Computed values

| Crystal | Space group | Functional | Remark | Formation energy [eV/atom] |
|---|---|---|---|---|
| cesium mercury gallium selenide (CsHg2GaSe4) | I222, no. 23 | LDA | doubtful: it includes the strain energy of another functional's geometry | -0.55 |
| Fr4TlBr5 | I4 | LAK | doubtful: it includes the strain energy of another functional's geometry | -1.88 |
| PbCdSn2Se2S2 | C2/m, no. 12 | MS-PBEl | - | -0.37 |
| Ta2Nb3Fe intermetallic | Cm, no. 8 | PBEsol | - | -0.01 |